DFT results

Task: estimate the optB88-vdW result for Zr2PbSrO6 in P4/mmm, No. 123 (remark: doubtful).
Answer: electron effective mass 0.85 m_e

Q: What does GGA-PBE give for TaBiBa2O6 in Pmm2, No. 25 (uniaxially strained by +2% along [001])?
A: The electron effective mass is 1.17 m_e.